1. Ga1 Sc1 Zn1 [#186]: DFT-r2SCAN (remark: metallic, and in good metals electrons carry most of the heat) bulk over shear modulus 1.24, longitudinal sound speed 5.74 km/s, transverse sound speed 3.58 km/s, mean sound speed 3.95 km/s, Debye temperature 454 K, minimum lattice thermal conductivity 1.1 W/(m K)
2. Cr1 Cu1 F6 [#148]: r²SCAN+U elastic constant (C11) 104 GPa, elastic constant (C12) 0.0 GPa, elastic constant (C13) 49.3 GPa, elastic constant (C33) 148 GPa, elastic constant (C44) 75.1 GPa, elastic constant (C14) -31.8 GPa
3. O14 Rh1 Si2 Sr8 [#5]: DFT-r2SCAN hole mass (along c) 17 m_e
4. Y3Sn2 [P4/mbm]: DFT-r2SCAN states at the Fermi level per eV per atom of its element (Y 4d) 0.94, states at the Fermi level per eV per atom of its element (Sn 5s) 0.032, states at the Fermi level per eV per atom of its element (Sn 5p) 0.41
5. C₃₂H₃₀Si₂ [#2]: r²SCAN+rVV10 elastic constant (C24) 1.5 GPa, elastic constant (C25) -0.9 GPa, elastic constant (C26) -2.3 GPa, elastic constant (C34) 3.9 GPa, elastic constant (C35) 3.2 GPa, elastic constant (C36) 3.3 GPa
6. Mn4 P3 Zr2 [#189]: DFT-r2SCAN bulk modulus 150 GPa
7. Au8 Cu2 Pt1 [#12]: DFT-r2SCAN reflectance (450 nm) 52 %, reflectance (550 nm) 57 %, reflectance (633 nm) 63 %, reflectance (650 nm) 64 %
8. B1 La1 Ru2 Sn2 [#123]: DFT-r2SCAN reflectance (450 nm) 44 %, reflectance (550 nm) 39 %, reflectance (633 nm) 42 %, reflectance (650 nm) 42 %
9. Ga1 H2 Np1 O6 [#2]: DFT-r2SCAN field gradient Vzz (Ga) -10.3 ×10²¹ V/m², field gradient's asymmetry (Ga) 0.25, quadrupole coupling size (Ga) 42.5 MHz, highest NQR line (Ga) 21.5 MHz, field gradient Vzz (Np) -57.8 ×10²¹ V/m², field gradient's asymmetry (Np) 0.41
10. Au1 Ir2 Zn3 Zr3 [#189]: DFT-r2SCAN volume 17 Å³ per atom
11. MnCo3Zn [Cmcm]: DFT-r2SCAN electrons per atom (filled shells, Mn 3d) 5.8, band centre from the Fermi level (filled shells, Mn 3d) -2.05 eV, electrons per atom (filled shells, Co 3d) 7.8, band centre from the Fermi level (filled shells, Co 3d) -2.46 eV, electrons per atom (filled shells, Zn 3d) 9.9, band centre from the Fermi level (filled shells, Zn 3d) -7.22 eV
12. Rh2Pd3Pt2 [P-1]: DFT-r2SCAN net magnetic moment 0.6 μB per atom
13. Ca1 Cu2 F8 Sr1 [#82]: r²SCAN+U volume 14 Å³ per atom
14. Hg1 O6 Sn1 Te1 [#163]: DFT-r2SCAN field gradient Vzz (Sn) 8.20 ×10²¹ V/m², field gradient's asymmetry (Sn) 0.00, field gradient Vzz (Te) 4.39 ×10²¹ V/m², field gradient's asymmetry (Te) 0.00, field gradient Vzz (O) -11.0 ×10²¹ V/m², field gradient's asymmetry (O) 0.82
15. Cl3 I2 Np1 [#44]: r²SCAN+rVV10 volume 44 Å³ per atom
16. Eu3 Ga4 Ge6 [#12]: DFT-r2SCAN mean Bader charge (Eu) 1.30 e, mean Bader charge (Ga) 0.09 e, mean Bader charge (Ge) -0.71 e
17. Bi4 Pt2 Sr3 [#12]: r²SCAN+rVV10 states at the Fermi level 0.32 per eV per atom
18. Ge3 Se4 Sn1 [#6]: r²SCAN+rVV10 shifted to the HSE06 gap refractive index at 589 nm (at 9° from a) 4.58, refractive index at 589 nm (along b) 4.98, refractive index at 589 nm (nearly perpendicular to the ab plane) 5.07
19. Rh2 Sb1 Y5 [#140]: DFT-r2SCAN formation energy -0.8 eV per atom
20. Al1 Ga1 Sc2 [#123]: DFT-r2SCAN states at the Fermi level 0.39 per eV per atom
21. Sr2SnMoO6 [P21/c]: DFT-r2SCAN bulk modulus 169 GPa
22. Cl2 Cs1 F2 Sc1 [#123]: r²SCAN+rVV10 nearest neighbours (Sc–F) 2.03 Å, nearest neighbours (Sc–Cl) 2.48 Å, nearest neighbours (Cs–Cl) 3.44 Å
23. Cu1 Mn1 Se1 Te1 [#160]: r²SCAN+SOC magnetic anisotropy constant 0.78 MJ/m³, magnetic anisotropy energy 0.48 meV per magnetic atom
24. Gd2 Hg1 Pb3 [#65]: DFT-r2SCAN electrons per atom (filled shells, Pb 6s) 1.6, band centre from the Fermi level (filled shells, Pb 6s) -8.63 eV, electrons per atom (filled shells, Pb 6p) 2.7, band centre from the Fermi level (filled shells, Pb 6p) -2.27 eV